| compound | symmetry | method | result |
|---|---|---|---|
| cubic YNi₄In | F4̄3m, cubic | DFT (LDA) | density of states within about 0.2 eV of the Fermi level 0.651 states/eV per atom |
| tetragonal BaZnAl₃ | I4mm, tetragonal | DFT-PBEsol | lowest optical phonon at the zone centre (negative if imaginary) 103.4 cm⁻¹ |